DFT results

[GGA-PBEsol] CoNiSi in Pnma, Cr substituting for Si, 1 in 8 (remark: doubtful: the average over energy may be far from the value at the Fermi level itself, and can even change the other way): DOS near E_F (about ±0.4 eV) = 0.841 states/eV per atom
[TM] ordered Ga₃.₅Al₃.₅O₆F in R-3, dopants far apart: DOS near E_F (about ±0.4 eV) = 0.099 states/eV per atom
[r2SCAN meta-GGA] Sr₂MnRh₄Sb₃ in P-4m2, substitutional Bi impurity at the Sb site (4-fold site), 6.67% Bi-doped (remark: not the ground state): DOS near E_F (about ±0.4 eV) = 0.599 states/eV per atom, electron spin polarization in an energy window around E_F = -3.20 %, net spin magnetization integrated over the cell = 22.58 μB, largest atomic spin magnetic moment = 4.222 μB
[r2SCAN meta-GGA] TaTi₃Si₂Ge₂ in Pmm2, neutral Ta-on-Ge antisite (site 1 of 2), supercell size: 32 atoms: DOS near E_F (about ±0.4 eV) = 0.595 states/eV per atom
[GFN1-xTB (tight binding)] NiAs-type niobium(II) sulfide, substitutional W impurity at the Nb site, on 1 of 24 sublattice sites: DOS near E_F (about ±0.4 eV) = 1.688 states/eV per atom
[BEEF-vdW] CoAl₂ in P4/mmm, substitutional Ge impurity at the Al site, on 1 of 16 sublattice sites: DOS near E_F (about ±0.4 eV) = 0.474 states/eV per atom
[optB86b-vdW] V₂W₅C₂N₅ in P3m1, substitutional Mo impurity at the W site (site 4 of 5), 6.67% Mo-doped: DOS near E_F (about ±0.4 eV) = 0.340 states/eV per atom
[DFT-LDA] TaSi2 in P3112, Sb substituting for Ta, 1 in 9: DOS near E_F (about ±0.4 eV) = 0.313 states/eV per atom
[r2SCAN+SOC] WTiSi₃C₅ in P3m1, neutral missing C atom (next to 3 Si and 1 W), supercell size: 40 atoms: DOS near E_F (about ±0.4 eV) = 0.257 states/eV per atom
[GGA-PBEsol] AlB2-type hafnium diboride in P6/mmm, substitutional Al impurity at the Hf site, 12.5% Al-doped: DOS near E_F (about ±0.4 eV) = 0.090 states/eV per atom
[r2SCAN meta-GGA] Mo₄N₃ in Imm2, substitutional O impurity at the N site (site 2 of 2), 11.1% O-doped: DOS near E_F (about ±0.4 eV) = 0.406 states/eV per atom
[rev-vdW-DF2] Zr3B4 in Immm, neutral Zr vacancy (12-fold site), 35-atom cell: DOS near E_F (about ±0.4 eV) = 0.507 states/eV per atom
[r2SCAN meta-GGA] D024 TiPt₃, substitutional Pb impurity at the Pt site (site 1 of 2), on 1 of 24 sublattice sites: DOS near E_F (about ±0.4 eV) = 0.606 states/eV per atom
[OFR2] MgPt2In in I4/mmm: DOS near E_F (about ±0.4 eV) = 0.301 states/eV per atom
[r2SCAN meta-GGA] Hf3PtCu2Zn3 in P-62m: DOS near E_F (about ±0.4 eV) = 0.649 states/eV per atom
[SCAN+rVV10] LaPdGaN in P4/nmm, neutral Ga vacancy, 32-atom cell: DOS near E_F (about ±0.4 eV) = 0.297 states/eV per atom